Simulation summary

| Crystal | Symmetry | Theory | Result |
|---|---|---|---|
| Ga2Sr2O5 | Pbam | DFT-HSE06 | calculated bandgap 3.1 eV |
| Pd3Cs2S4 | Fmmm | DFT-HSE06 | calculated smallest direct gap 2.48 eV |